ωB97M-V/SMD//B3LYP-D4 with no outer waters run on [GeCl2(OH)]⁻ in aqueous solution, trigonal pyramidal, singlet finished: Ge–Cl Wiberg bond index = 0.69, WBI(Ge–OH) = 0.76